DFT results

Hf3N2O3 [Cmcm], at 4 GPa
functional: rSCAN
remark: doubtful: the result may have an error that comes from the set-up or the analysis
effective mass of electrons: 1.25 m_e